Crystal  Space group  Method  Resistivity times mean free path along worst axis [×10⁻¹⁶ Ω m²]
Ni3Co3Se8  R-3m  r2SCAN meta-GGA  21.8
Ba2AgZn3Sn4  P-4m2  r2SCAN meta-GGA  37.1
Pt9InAl2  P4/mmm  r2SCAN meta-GGA  16.7
Pd6PtAu5  Cmmm  r2SCAN meta-GGA  12.7